At the r²SCAN level, cubic lithium antimonide (-2.25% strain along the [111] axis, no transverse cell relaxation) (remark: doubtful) shows a min. Sb–1NN distance of 2.776 Å.